DFT results

* LiNbO3-type nickel titanate, (11-20) surface plane, O termination above O and O, from the bulk band edges: HSE06 ionization potential (IP) 7.84 eV